Computed values

Within r2SCAN, a Mg substitutional on Sb (Mg_Sb) in GST124 (R-3m) (1/8 substitution) (remark: doubtful: it includes the strain energy of another functional's geometry) is found to have a substitution energy E_sub of -1.40 eV.

Within LAK, a P substitutional on S (P_S) (next to 3 Mo) in MoS4Zr (P-6m2) (1/16 substitution) (remark: doubtful: it includes the strain energy of another functional's geometry) is found to have a substitution energy E_sub of 1.52 eV.

Within PW91, a Zn substitutional on Ga (Zn_Ga) (site 2 of 3) in Ga3N8Nb3 (Pm) (1/6 substitution) (remark: doubtful: it includes the strain energy of another functional's geometry) is found to have a substitution energy E_sub of 1.88 eV.

A Bi substitutional on Sn (Bi_Sn) in zinc metastannate (R32) (1/8 substitution) was studied in LDA (remark: doubtful: it includes the strain energy of another functional's geometry), where its substitution energy E_sub equals 2.64 eV.

Au substituting for Cd in SrPdCdGa2 (Cmme) (1 in 6) was studied in PBEsol, where its substitution energy E_sub equals -0.46 eV.

Within PBE, a Zr substitutional on Sc (Zr_Sc) in Nb3Re2Sc (Cm) (1/6 substitution) is found to have a substitution energy E_sub of -0.17 eV.

Within PBE+D3, an In substitutional on Al (In_Al) in AlGa3O6 (R3) (1/4 substitution) (remark: doubtful: it includes the strain energy of another functional's geometry) is found to have a substitution energy E_sub of 4.43 eV.

Within PET-OMat-S (machine-learned potential), As substituting for P (site 2 of 3) in In2Al2P3Sb (Pm) (1 in 12) is found to have a substitution energy E_sub of 0.10 eV.

Within r2SCAN, As substituting for S (next to 1 Ge and 2 Sn) in SnGeS3Se (C2/m) (1 in 12) is found to have a substitution energy E_sub of 1.73 eV.

Within PBEsol, a Cl substitutional on Te (Cl_Te) (next to 1 Cd and 3 Mg) in CdMgTe3Zn (P6_3mc) (1/18 substitution) is found to have a substitution energy E_sub of 0.04 eV.

Mg substituting for Na (11-fold site) in hexagonal Na3Sb (P63/mmc) (1 in 18) was studied in PET-OMat-S+D3(BJ) (machine-learned potential), where its substitution energy E_sub equals 0.67 eV.

A Ti substitutional on W (Ti_W) (next to 2 Ge and 8 Si) in Ge2MoSi4W2 (Fmm2) (1/6 substitution) was studied in r2SCAN+SOC (remark: doubtful: it includes the strain energy of another functional's geometry), where its substitution energy E_sub equals -0.53 eV.

Within r2SCAN, a Fe substitutional on In (Fe_In) (next to 2 As, 1 P and 1 Sb) in As2In6P3Sb (P31m) (1/18 substitution) is found to have a substitution energy E_sub of 1.27 eV.

S substituting for P in CuAu-ordered InGaP2 (P-4m2) (1 in 16) was studied in PBEsol, where its substitution energy E_sub equals 0.27 eV.

A W substitutional on Re (W_Re) in B2ReTi2 (P4/mbm) (1/6 substitution) was studied in MACE-MPA-0 (machine-learned potential), where its substitution energy E_sub equals 0.56 eV.

A Pb substitutional on Al (Pb_Al) (4-fold site) in Al6Pt2Ti (C2/m) (1/24 substitution) was studied in PBE, where its substitution energy E_sub equals 2.10 eV.

A Nb substitutional on Ta (Nb_Ta) in tantalum pentoxide (Cmmm) (1/8 substitution) was studied in PET-OMat-S (machine-learned potential), where its substitution energy E_sub equals 1.18 eV.

As substituting for Ge (site 5 of 5) in SiGe (Cm) (1 in 15) was studied in AM05 (remark: doubtful: it includes the strain energy of another functional's geometry), where its substitution energy E_sub equals 0.59 eV.

Within vdW-DF2, S substituting for Sb (next to 1 Al and 3 In) in In2AlAsSb2 (P3m1) (1 in 8) (remark: doubtful: it includes the strain energy of another functional's geometry) is found to have a substitution energy E_sub of -1.11 eV.

A Se substitutional on S (Se_S) (site 1 of 3) in Pb3S5Sn2 (C2/m) (1/15 substitution) was studied in PBEsol (remark: doubtful: the k-mesh, or the interpolation on it, may be too coarse), where its substitution energy E_sub equals 0.03 eV.

Within SevenNet-l3i5 (machine-learned potential), a B substitutional on C (B_C) in CHfNTi (R3m) (1/7 substitution) is found to have a substitution energy E_sub of 1.29 eV.

An Al substitutional on Zn (Al_Zn) in GaO4YZn (R3m) (1/4 substitution) was studied in MACE-MPA-0 (machine-learned potential), where its substitution energy E_sub equals -3.05 eV.

B substituting for C in TaNbCN (P3m1) (1 in 9) was studied in PBEsol, where its substitution energy E_sub equals 0.65 eV.

A B substitutional on C (B_C) in zinc-blende silicon carbide (1/16 substitution) was studied in PET-OMat-S (machine-learned potential), where its substitution energy E_sub equals 2.06 eV.

An As substitutional on Se (As_Se) (site 6 of 6) in Pt3S2Se6Sn (P3m1) (1/24 substitution) was studied in r2SCAN+D3(BJ), where its substitution energy E_sub equals 0.45 eV.

Within r2SCAN, a Co substitutional on Cu (Co_Cu) in AlCu (P-6m2) (1/18 substitution) is found to have a substitution energy E_sub of -0.55 eV.

Within PBE+D3(BJ), a Nb substitutional on Sn (Nb_Sn) in Se4SnZr (P2/m) (1/4 substitution) is found to have a substitution energy E_sub of -1.47 eV.

Within PET-OMat-S (machine-learned potential), a S substitutional on P (S_P) in CuPSr (P6_3/mmc) (1/8 substitution) is found to have a substitution energy E_sub of -0.48 eV.

Within PBE, a Bi substitutional on Sn (Bi_Sn) in BrInO3Sn (Pmmm) (1/4 substitution) (remark: doubtful: it includes the strain energy of another functional's geometry) is found to have a substitution energy E_sub of 0.67 eV.

As substituting for Te in KBiTe2 (R-3m) (under -0.8% of biaxial strain in the (0001) plane, 1 in 14) was studied in LDA (remark: doubtful: it includes the strain energy of another functional's geometry), where its substitution energy E_sub equals 1.79 eV.

Zn substituting for Al (site 1 of 3) in InAl3N4 (P3m1) (1 in 12) was studied in optB86b-vdW (remark: doubtful: it includes the strain energy of another functional's geometry), where its substitution energy E_sub equals 4.24 eV.

Within PBE+D3(BJ), a Sb substitutional on S (Sb_S) (next to 3 Hf) in Hf2NbS2Te4 (P3m1) (1/8 substitution) is found to have a substitution energy E_sub of 2.61 eV.